With r2SCAN molecular dynamics, we obtain for the recoil ejection of OH from the surface of a-SiO₂ surface model carrying 1.4 free OH per square nanometre (8.042 eV of recoil energy imparted along the outward normal to the entire OH moiety, attached via 1 O–Si bond with its O lying 0.11 Å beneath the topmost atom, 1.45 nm² simulation cell, 0 K, single run) (remark: a learned potential made the glass) a perpendicular kinetic energy E⊥ of OH at 5.78 fs of 6.77 eV, a perpendicular kinetic energy E⊥ of OH at 12.34 fs of 4.64 eV, a perpendicular kinetic energy E⊥ of OH at 20.22 fs of 2.78 eV, a perpendicular kinetic energy E⊥ of OH at 29.21 fs of 1.57 eV, a perpendicular kinetic energy E⊥ of OH at 44.21 fs of 0.74 eV and a perpendicular kinetic energy E⊥ of OH at 65.21 fs of 0.34 eV.

Calculations on Ta-site Cu impurity at the edge dislocation (b = 1/2⟨111⟩) in elemental tantalum (Ta) (space group #229) (1/2⟨111⟩(110) slip system, dislocation line along ⟨112⟩, one defect every 8.0 Å along the dislocation) with PBEsol (remark: the same calculation in r2SCAN missed its lab check) yield a binding energy to the dislocation (positive = attractive) of 0.75 eV.